Calculated properties

Within optB88-vdW on rev-vdW-DF2 geometries, an ordered monolayer of the phosphonic acid C12H24F3O3P (R-PO(OH)2 → RPO3H* + H*, R = 12,12,12-trifluorododecyl, H* on a surface anion) on bare monoclinic WO3(001) (remark: not checked against measurements; a small difference, which magnifies errors; at one density or more, protons moved, so the layer isn't quite the equation's product) is found to have a reaction energy per added molecule (on going from 1.84 to 3.69 per nm², negative if favourable) of -3.5 eV. Within ωB97M-V//ωB97X-D3(BJ), the formation of the Mo(CO)₂⁺/H⁻ ion pair in electron collisions with free MoH(CO)₂ molecules (remark: not checked against measurements) is found to have a thermochemical threshold energy at 0 K of 8.71 eV. Within PBEsol ΔSCF on r2SCAN geometries, a vacancy of Ga next to a vacancy of O in InGaZnO4 in P2/m (Ga and Zn ordered in rows, charge -1, on the O site with 2 Ga at 1.88 to 2.15 Å and 2 Zn at 1.97 Å, atom: Zn with 5 O at 1.95 to 2.11 Å, 3.0 Å from the defect) (remark: such values missed their lab check, which had only other elements) is found to have a core-level Zn 2p binding-energy shift (relative to the perfect crystal) of -0.85 eV. A C atom (bonded to 3 H and N; one of 8 alike) of intact adsorbed Ti(NMe2)4 on amorphous Si₃N₄ surface with 4.3 NH₂ and 4.3 NH groups per nm² (coverage 0.86 per nm²) was studied in r2SCAN ΔSCF on r2SCAN+rVV10 geometries (remark: not checked against measurements; one small patch, and a learned potential made the glass; the surface is metastable, as it has a lower form; partly dissociated, with a bond stretched by over 18%; a bond of the surface opens), where its core-level C 1s binding-energy shift (relative to C bonded to 3 H and N in gaseous Ti(NMe2)4) equals -0.88 eV, its initial-state part of the C 1s shift (relative to C bonded to 3 H and N in gaseous Ti(NMe2)4) equals 0.13 eV and its final-state (screening) part of the C 1s shift (relative to C bonded to 3 H and N in gaseous Ti(NMe2)4) equals -1.01 eV.